According to scattering in proportion to the density of states in r2SCAN with spin-orbit coupling, PbSnTe2 in R-3m, #166 (temperature: 600, doping: 19) has a thermopower at n = 10¹⁹ cm⁻³ and T = 600 K with a scattering rate proportional to the density of states of -26 μV K⁻¹ and a Seebeck coefficient at 600 K and a hole concentration of 10¹⁹ cm⁻³ (scattering rate proportional to the DOS) of 27 μV K⁻¹.